DFT results

DFT (r2SCAN) predicts that NbMoN in No. 129 (+2% biaxial strain in (001), no Poisson relaxation) (remark: without LO-TO splitting) has a highest optical phonon frequency at Γ of 568 cm⁻¹.